DFT results

## In$_{4}$S$_{3}$Se$_{3}$ (space group R32), -3.6% biaxial strain in (10$\bar{1}$0), no Poisson relaxation
GGA-PBE results
strain energy per atom: 29.57 meV/atom
mean in-plane stress (negative in compression): -5.743 GPa

## MoCo$_{2}$Al (space group Fm$\bar{3}$m)
r²SCAN results
N(E) within ~0.2 eV of E$_{F}$: 0.560 states/eV per atom
average Fermi velocity: 3.149 10⁵ m/s
degree of spin polarisation around E$_{F}$: 92.12 %
maximum spin magnetic moment on a single atom: 1.321 μB